DFT results

* Zn+Ge co-substituted rocksalt AlN (cation-site fractions: 16.7% Zn, 16.7% Ge), no applied stress, one SQS realization with cell contents Al₃₂Zn₈Ge₈N₄₈: LDA (remark: the same calculation in r2SCAN+rVV10 missed its lab check) relative energy (wurtzite phase = 0) 403.9 meV per formula unit
* AlN with dual cation substitution by Sr (4.17%) and Ti (4.17%) in the layered-hexagonal (h-BN-type) phase, layers held planar, no applied stress, one SQS realization with cell contents Al₄₄Sr₂Ti₂N₄₈: LDA (remark: not checked against measurements) relative energy (wurtzite phase = 0) 194.1 meV per formula unit
* zinc blende AlN with B on 16.7% of the cation sites and Gd on 16.7% of the cation sites, stress-free, one quasi-random Al32B8Gd8N48 cell: LDA (remark: not checked against measurements; sensitive to the k-mesh or electronic state) relative energy (wurtzite phase = 0) 47.4 meV per formula unit
* In-doped layered hexagonal ZnO with charge-compensating cation vacancies (In on 12.5%, vacancies on 6.25% of cation sites), layers held flat, no applied stress, one SQS realization with cell contents Zn₃₉In₆O₄₈: LDA (remark: not checked against measurements) relative energy (wurtzite phase = 0) 65.2 meV per formula unit
* rocksalt (RS) AlN supercell with substitutional doping of 4.17 Zn per 100 cations and 4.17 O per 100 anions, no applied stress, one SQS realization with cell contents Al₄₆Zn₂N₄₆O₂: r²SCAN (remark: the same calculation in r2SCAN+rVV10 missed its lab check) relative energy (wurtzite phase = 0) 357.9 meV per formula unit
* lithium and titanium co-doped zinc blende AlN, 2.08 at.% Li and 4.17 at.% Ti on the cation sublattice, no applied stress, one SQS realization with cell contents Al₄₅Ti₂LiN₄₈: r²SCAN (remark: not checked against measurements) relative energy (wurtzite phase = 0) 59.3 meV per formula unit
* Ca+Sn co-substituted rocksalt AlN (cation-site fractions: 12.5% Ca, 12.5% Sn), no applied stress, one SQS realization with cell contents Al₃₆Ca₆Sn₆N₄₈: HSE06 on r2SCAN+rVV10 geometries (remark: the same calculation in r2SCAN+rVV10 missed its lab check) relative energy (wurtzite phase = 0) 358.8 meV per formula unit
* layered hexagonal (held flat) AlN with Sb on 8.33% of the cation sites, stress-free, one quasi-random Al44Sb4N48 cell: r2SCAN+rVV10 (remark: not checked against measurements) relative energy (wurtzite phase = 0) 299.5 meV per formula unit
* rock salt ZnO with Li on 16.7% of the cation sites and Y on 16.7% of the cation sites, stress-free, one quasi-random Zn32Li8Y8O48 cell: HSE06 on r2SCAN+rVV10 geometries (remark: the same calculation in r2SCAN+rVV10 missed its lab check) relative energy (wurtzite phase = 0) 82.4 meV per formula unit
* beryllium and zirconium co-doped zinc blende GaN, 25 at.% Be and 25 at.% Zr on the cation sublattice, no applied stress, one SQS realization with cell contents Ga₂₄Be₁₂Zr₁₂N₄₈: GGA-PBEsol (remark: not checked against measurements) relative energy (wurtzite phase = 0) 78.1 meV per formula unit
* Mg+Hf co-substituted rocksalt AlN (cation-site fractions: 12.5% Mg, 12.5% Hf), no applied stress, one SQS realization with cell contents Al₃₆Mg₆Hf₆N₄₈: r2SCAN+rVV10 (remark: this method missed its lab check) relative energy (wurtzite phase = 0) 139.0 meV per formula unit
* strontium and germanium co-doped zinc blende AlN, 12.5 at.% Sr and 12.5 at.% Ge on the cation sublattice, no applied stress, one SQS realization with cell contents Al₃₆Sr₆Ge₆N₄₈: r²SCAN (remark: not checked against measurements) relative energy (wurtzite phase = 0) 32.8 meV per formula unit
* zinc blende GaN with Sr on 4.17% of the cation sites and Sn on 4.17% of the cation sites, stress-free, one quasi-random Ga44Sr2Sn2N48 cell: GGA-PBEsol (remark: not checked against measurements) relative energy (wurtzite phase = 0) 28.2 meV per formula unit
* zinc blende GaN with Be on 16.7% of the cation sites and Ge on 16.7% of the cation sites, stress-free, one quasi-random Ga32Be8Ge8N48 cell: r²SCAN (remark: not checked against measurements) relative energy (wurtzite phase = 0) -11.8 meV per formula unit
* Mg-substituted BeO in the zinc blende structure, with a Mg cation site fraction of 41.7%, no applied stress, one SQS realization with cell contents Be₂₈Mg₂₀O₄₈: r²SCAN (remark: not checked against measurements) relative energy (wurtzite phase = 0) 38.2 meV per formula unit
* Mn-doped rocksalt ZnO with 33.3% of the cation sites substituted, no applied stress, one SQS realization with cell contents Zn₃₂Mn₁₆O₄₈: r2SCAN+rVV10 (remark: this method missed its lab check; an electronic state is unsure; a structure has almost no gap, so the k-mesh may be too coarse) relative energy (wurtzite phase = 0) 80.7 meV per formula unit
* ZnO with dual cation substitution by Li (16.7%) and Sc (16.7%) in the layered-hexagonal (h-BN-type) phase, layers held planar, no applied stress, one SQS realization with cell contents Zn₃₂Li₈Sc₈O₄₈: r²SCAN (remark: not checked against measurements) relative energy (wurtzite phase = 0) 27.0 meV per formula unit
* Mn-doped rocksalt ZnO with 16.7% of the cation sites substituted, no applied stress, one SQS realization with cell contents Zn₄₀Mn₈O₄₈: LDA (remark: the same calculation in r2SCAN+rVV10 missed its lab check; a structure has almost no gap, so the k-mesh may be too coarse) relative energy (wurtzite phase = 0) 185.8 meV per formula unit
* Si-doped layered hexagonal Zn₀.₆₇Mg₀.₃₃O with charge-compensating cation vacancies (Si on 4.17%, vacancies on 4.17% of cation sites), layers held flat, no applied stress, one SQS realization with cell contents Zn₂₈Mg₁₆Si₂O₄₈: r2SCAN+rVV10 (remark: not checked against measurements) relative energy (wurtzite phase = 0) 25.9 meV per formula unit
* AlN with dual cation substitution by Be (12.5%) and Sn (12.5%) in the layered-hexagonal (h-BN-type) phase, layers held planar, no applied stress, one SQS realization with cell contents Al₃₆Be₆Sn₆N₄₈: HSE06 on r2SCAN+rVV10 geometries (remark: not checked against measurements) relative energy (wurtzite phase = 0) 273.8 meV per formula unit
* ZnO with dual cation substitution by Li (4.17%) and Y (4.17%) in the layered-hexagonal (h-BN-type) phase, layers held planar, no applied stress, one SQS realization with cell contents Zn₄₄Li₂Y₂O₄₈: GGA-PBEsol (remark: not checked against measurements) relative energy (wurtzite phase = 0) 98.2 meV per formula unit
* lithium and tantalum co-doped zinc blende GaN, 16.7 at.% Li and 16.7 at.% Ta on the cation sublattice, no applied stress, one SQS realization with cell contents Ga₃₂Li₈Ta₈N₄₈: r²SCAN (remark: not checked against measurements) relative energy (wurtzite phase = 0) -25.5 meV per formula unit
* Mg-doped rocksalt AlN with 18.8% cation substitution and charge-compensating vacancies on 6.25% of the nitrogen sites, no applied stress, one SQS realization with cell contents Al₃₉Mg₉N₄₅: HSE06 on r2SCAN+rVV10 geometries (remark: the same calculation in r2SCAN+rVV10 missed its lab check) relative energy (wurtzite phase = 0) 140.3 meV per formula unit
* rock-salt Zn₀.₆₇Mg₀.₃₃O with 8.33% In substitution and 4.17% compensating cation vacancies (both per cation site), no applied stress, one SQS realization with cell contents Zn₂₆Mg₁₆In₄O₄₈: r2SCAN+rVV10 (remark: this method missed its lab check) relative energy (wurtzite phase = 0) -47.8 meV per formula unit
* GaN with dual cation substitution by Be (4.17%) and Ge (4.17%) in the layered-hexagonal (h-BN-type) phase, layers held planar, no applied stress, one SQS realization with cell contents Ga₄₄Be₂Ge₂N₄₈: r2SCAN+rVV10 (remark: not checked against measurements) relative energy (wurtzite phase = 0) 479.9 meV per formula unit
* zinc blende ZnO with In on 8.33% of the cation sites and compensating vacancies on 4.17% of the cation sites, stress-free, one quasi-random Zn42In4O48 cell: HSE06 on r2SCAN+rVV10 geometries (remark: not checked against measurements) relative energy (wurtzite phase = 0) 24.1 meV per formula unit
* magnesium and zirconium co-doped zinc blende Al₀.₇₅Sc₀.₂₅N, 2.08 at.% Mg and 2.08 at.% Zr on the cation sublattice, no applied stress, one SQS realization with cell contents Al₃₄Sc₁₂ZrMgN₄₈: r2SCAN+rVV10 (remark: not checked against measurements) relative energy (wurtzite phase = 0) 111.3 meV per formula unit
* rock salt Al0.67Sc0.33N with As on 8.33% of the anion sites, no applied stress, one SQS realization with cell contents Al₃₂Sc₁₆N₄₄As₄: LDA (remark: the same calculation in r2SCAN+rVV10 missed its lab check) relative energy (wurtzite phase = 0) 144.7 meV per formula unit